DFT (PBEsol) predicts that In3P2Sb (Imm2, No. 44) (lattice fixed to that of In3As2Sb) has a bulk modulus of 40 GPa.
SevenNet-0 (machine-learned potential) gives Li2F (P-3m1, No. 164) a bulk modulus of 40 GPa.